Relaxed structures from a DFT study of the aqueous cleavage of the Si-Si bond of Si(OH)3-Si(SiH3)3 (a cluster model of silicon) by HF; 3 further explicit waters

They can include metastable forms and fragments. Learned potentials proposed many of the starting structures.

The reactants' complex (1 F, 19 H, 6 O and 5 Si atoms, singlet), relaxed in B3LYP-D4 in a continuum of water:
31
pbc="F F F"
O 1.745 0.535 -1.359
Si 1.066 0.87 0.095
O 2.011 2.124 0.609
O 1.149 -0.422 1.116
Si -1.186 1.489 -0.029
Si -1.269 3.742 -0.667
Si -2.179 1.224 2.077
Si -2.302 0.181 -1.623
F 0.995 -1.731 -2.562
O 3.219 -2.168 0.768
O -0.608 -2.585 1.014
O 1.253 -3.302 -0.8
H 1.451 -0.272 -1.844
H 1.792 2.553 1.45
H 1.95 -1.004 1.071
H -0.537 3.947 -1.945
H -2.674 4.192 -0.854
H -0.639 4.595 0.376
H -2.227 -0.213 2.453
H -1.394 1.954 3.108
H -3.567 1.757 2.081
H -1.666 0.333 -2.958
H -3.724 0.602 -1.728
H -2.268 -1.256 -1.243
H 1.104 -2.451 -1.781
H 3.544 -2.667 1.535
H 4.013 -1.807 0.341
H -1.459 -2.341 0.618
H -0.133 -1.733 1.14
H 0.495 -3.144 -0.172
H 2.044 -3.001 -0.29

The products' complex (1 F, 19 H, 6 O and 5 Si atoms, singlet), relaxed in B3LYP-D4 in a continuum of water:
31
pbc="F F F"
O -0.932 1.198 -2.422
Si 0.607 0.945 -2.845
O 0.779 -0.453 -3.663
O 1.659 1.04 -1.622
Si -0.63 -1.165 0.595
Si -2.099 -2.06 -1.001
Si -1.368 -1.724 2.75
Si 1.523 -2.026 0.237
F 1.019 2.035 -3.964
O 1.182 2.565 0.52
O 1.648 1.207 2.832
O -1.376 2.904 -0.428
H -1.146 1.823 -1.672
H 0.598 -1.289 -3.208
H 1.489 1.611 -0.824
H -2.426 -3.468 -0.649
H -3.366 -1.285 -1.058
H -1.479 -2.056 -2.353
H -1.308 -3.197 2.947
H -0.511 -1.077 3.781
H -2.77 -1.278 2.966
H 1.596 -3.409 0.781
H 1.844 -2.086 -1.213
H 2.551 -1.201 0.925
H -0.61 0.312 0.471
H -0.507 2.836 0.037
H 2.143 0.395 2.637
H 0.854 0.9 3.298
H 1.332 2.076 1.37
H 1.734 3.361 0.571
H -2.029 2.568 0.204

An intermediate (1 F, 19 H, 6 O and 5 Si atoms, singlet), relaxed in B3LYP-D4 in a continuum of water:
31
pbc="F F F"
O 0 -2.102 -0.433
Si 0.024 -0.412 -0.618
O -1.253 0.282 -1.513
O -0.954 -0.208 0.833
Si 1.8 0.891 0.225
Si 3.185 1.769 -1.444
Si 0.996 2.614 1.591
Si 3.106 -0.496 1.588
F 0.927 -0.609 -2.123
O -3.539 0.212 1.242
O -3.558 -0.79 -1.096
O -2.569 -3.087 -0.534
H -1.614 -2.826 -0.48
H -1.036 0.389 -2.452
H -0.575 -0.627 1.618
H 2.391 2.522 -2.454
H 3.921 0.69 -2.157
H 4.198 2.709 -0.887
H 2.07 3.578 1.963
H 0.422 2.075 2.854
H -0.075 3.387 0.903
H 4.22 0.237 2.252
H 2.268 -1.107 2.657
H 3.705 -1.605 0.795
H 0.531 -2.564 -1.099
H -3.742 1.159 1.28
H -2.542 0.145 1.175
H -3.735 -0.38 -0.167
H -2.685 -0.328 -1.367
H -2.618 -3.754 -1.238
H -3.268 -1.762 -0.913

An intermediate (1 F, 19 H, 6 O and 5 Si atoms, singlet), relaxed in B3LYP-D4 in a continuum of water:
31
pbc="F F F"
O 1.43 0.065 -1.707
Si 1.392 1.692 -1.827
O 0.118 2.362 -1.098
O 2.755 2.437 -1.354
Si 0.149 -0.866 1.267
Si 2.143 0.046 2.098
Si -0.027 -2.721 2.69
Si -1.347 0.586 2.345
F 1.365 1.963 -3.411
O -2.401 1.368 -1.435
O -1.714 -1.146 -1.412
O -0.187 -1.402 -3.415
H 1.027 -0.347 -0.896
H -0.795 2 -1.215
H -1.135 -1.307 -2.265
H 3.332 -0.798 1.772
H 2.197 0.265 3.577
H 2.428 1.384 1.49
H -1.366 -3.376 2.582
H 0.164 -2.441 4.147
H 0.969 -3.784 2.354
H -2.768 0.171 2.13
H -1.195 0.719 3.827
H -1.254 1.978 1.808
H 2.986 2.464 -0.412
H -3.003 1.61 -0.71
H -2.829 1.688 -2.246
H -1.057 -1.145 -0.63
H -2.056 -0.191 -1.458
H 0.587 -0.962 -2.997
H 0.092 -2.313 -3.6
